Simulation summary

r²SCAN predicts that nitrogen substituting for oxygen in amorphous InGaZnO4 with a low density of 5.24 g/cm³ (charge -1, as a nitride ion, with N bonded to Ga at 1.85 Å, Ga at 1.87 Å, Zn at 1.91 Å, Zn at 2.10 Å) (remark: a learned potential made the glass) has a highest harmonic frequency from a partial Hessian of the defect atoms only of 738 cm-1 and a Bader charge q_Bader of that N of -1.58 e. r²SCAN predicts that Cl on O's site in amorphous In-Zn oxide (In:Zn = 2:1) (charge -1, as a chloride ion, with two electrons trapped near it, with Cl bonded to Zn at 2.40 Å, In at 2.70 Å) (remark: a learned potential made the glass; in a larger cell the conduction band may take its electrons; the ion has left its site, so it's more like an interstitial near a neutral vacancy) has a highest harmonic frequency from a partial Hessian of the defect atoms only of 223 cm-1 and a Bader charge q_Bader of that Cl of -0.69 e. r²SCAN gives F on O's site in amorphous In-Ga-Zn oxide (In:Ga:Zn = 10:1:1) (charge +1, as a fluoride ion, with F bonded to In at 2.19 Å, In at 2.30 Å, In at 2.35 Å) (remark: a learned potential made the glass) a highest harmonic frequency from a partial Hessian of the defect atoms only of 336 cm-1 and a Bader charge q_Bader of that F of -0.80 e. r²SCAN predicts that the F dopant at the O site of amorphous In-Ga-O with cation ratio In:Ga = 1:2 (charge -1, as a fluoride ion, with two electrons trapped near it, with F bonded to Ga at 2.02 Å, In at 2.19 Å, In at 2.35 Å) (remark: a learned potential made the glass; the ion has left its site, so it's more like an interstitial near a neutral vacancy) has a highest harmonic frequency from a partial Hessian of the defect atoms only of 431 cm-1 and a Bader charge q_Bader of that F of -0.80 e. r²SCAN gives O_i in a-In-Ga-O (In:Ga = 1:5) (charge -2, as an oxide ion, with O bonded to Ga at 1.82 Å, Ga at 1.92 Å, In at 2.14 Å) (remark: a learned potential made the glass) a highest harmonic frequency from a partial Hessian of the defect atoms only of 701 cm-1 and a Bader charge q_Bader of that O of -1.31 e.